compound  case  method  remark  result
bare TiN(100) slab  reaction [C4H9S]* + MoO2(acac)2 → acac* + [C4H9S]MoO2(acac) (MoO2(acac)2 = bis(acetylacetonato)dioxomolybdenum) at a full inhibitor layer of butanethiol (bound by BuSH → C4H9S* + ½ H2; 5.6 per nm²), less one molecule per cell,, A = 1.78 nm² per cell  r2SCAN+rVV10  not checked against measurements; a higher saddle may lie on the way; a structure isn't fully relaxed; from a constrained structure, not a true saddle; the reference layer relaxed to a lower form  transition-state level, with the zero of energy at the separated reactants 2.04 eV
β-Si3N4(0001) with 6.0 OH and 6.0 NH per nm², carrying the product of O-H* + Ru(cymene)(chd) → O-Ru(cymene)(chd·H)*  reaction Ru(cymene)(chd·H)* + H2 → Ru(chd·H)(H2)* + cymene, A = 1.50 nm² per cell  ωB97M-V//r2SCAN+rVV10  not checked against measurements; the slab has a lower form  ΔE_rxn (separated reactants → separated products) 1.28 eV
bare W(110)  reaction [C4H11O3Si]H* + HfCp(NMe2)3 → [C4H11O3Si]Hf(C5H5)(NMe2)2* + HNMe2 (HfCp(NMe2)3 = (cyclopentadienyl)tris(dimethylamido)hafnium) at a full inhibitor layer of butyltrihydroxysilane (bound by Si(nBu)(OH)3 → SiC4H11O3* + ½ H2; 5.4 per nm²), 1.48 nm² cell, gas at 10 Pa  transition-state theory on rev-vdW-DF2//r2SCAN+rVV10  not checked against measurements; from a constrained structure, not a true saddle; the final products' energy is unknown; with estimated vibrations  log10 of the net rate per site in s⁻¹ at 150 °C, ignoring competing reactions -65.6; log10 of the net rate per site in s⁻¹ at 250 °C, ignoring competing reactions -54.5; log10 of the net rate per site in s⁻¹ at 350 °C, ignoring competing reactions -46.8
a-SiO2 (4.1 OH/nm²)  reaction O-H* + Ru(EtCp)(NC4H4) → O-Ru(EtCp)* + pyrrole (Ru(EtCp)(NC4H4) = (ethylcyclopentadienyl)(pyrrolyl)ruthenium) at a full inhibitor layer of (dimethylamino)trimethylsilane (bound by SiMe3(NMe2) + H* → SiC3H9* + C2H7N; 2.8 per nm²), less one molecule per cell,, A = 1.45 nm² per cell  ωB97M-V//r2SCAN+rVV10  not checked against measurements; from a constrained structure, not a true saddle; one patch of a glass that a learned potential made; the slab has a lower form; the top may be a constrained point on the way into the layer  transition-state level, with the zero of energy at the separated reactants 0.38 eV; activation barrier from the adsorbed state 1.22 eV; ΔE_TS = E_TS(with inhibitor) − E_TS(without inhibitor), best site on each surface 0.71 eV